Calculations on Fe1 Ni1 [P4/nmm] with DFT (LDA) yield a theoretical band gap of 0.00 eV. Calculations on Co5 Ga6 Ni1 [Cmmm] with WC yield a theoretical band gap of 0.00 eV.